Computed values

Ti3SSe3Te2 in P3m1 (on the lattice of Hf3SSe3Te2) was studied in r²SCAN+D3(BJ) (remark: doubtful: the average over energy may be far from the value at the Fermi level itself, and can even change the other way), where its density of states within about 0.2 eV of the Fermi energy equals 0.423 states/eV per atom.
Within PBEsol, Hf6InBi in Pm-3 is found to have a density of states within about 0.2 eV of the Fermi energy of 1.168 states/eV per atom.
IrCo2NiAl4 in R-3m was studied in r2SCAN, where its density of states within about 0.2 eV of the Fermi energy equals 0.226 states/eV per atom, its near-E_F spin polarization equals 27.23 % and its max. atomic spin moment m_s equals 0.937 μ_B.
Within PBEsol, TiAgPtAl in I-4m2 is found to have a density of states within about 0.2 eV of the Fermi energy of 0.438 states/eV per atom, a Fermi velocity averaged over the Fermi surface of 2.809 10⁵ m/s, a polycrystalline shear modulus in the Voigt-Reuss-Hill approximation of 33.30 GPa, a modulus of elasticity (Hill average) of 93.78 GPa and a ν (Hill average) of 0.408.